TiNbFe4 in P63mc | LDA | density of electronic states g(E) within roughly 0.4 eV on either side of the Fermi level: 1.343 states/eV per atom | spin polarization near the Fermi level: -2.16 % | largest atomic spin magnetic moment: 0.400 Bohr magnetons